Computed values

crystal; space group; functional; cohesive energy E_coh from ACFDT-RPA [eV per atom]; experiment
cubic MnCoNiSi; F-43m, cubic; the RPA on formation and cohesion (on r²SCAN's orbitals); 4.15; -
rock-salt SnTe; Fm-3m; the RPA on formation and cohesion (on r²SCAN's orbitals); 3.04; cohesive energy 568 kJ/mol (heats of formation)